When a film of CoB(210) (Pnma) on BN(100) (F4̄3m) is calculated with r2SCAN+rVV10 (remark: this method failed a lab check: work of separation), the ideal work of separation is 3.00 J m-2.